Computed values

Crystal  Space group  Method  Computed energy gap [eV]
NaLiTe  Pnma, orthorhombic  r2SCAN+rVV10  3.11